Calculated properties

Compound; System; Method; Remark; C_Q(¹⁷O) [MHz]
amorphous phase of InGaZnO₄ (3 K/ps quench); O atom (bonded to 2 In and 1 Ga at 1.82 to 2.21 Å), quenched structure 2, no defects; HSE06 on r²SCAN geometries; "such values missed their lab check; a learned potential made the glass"; 4.97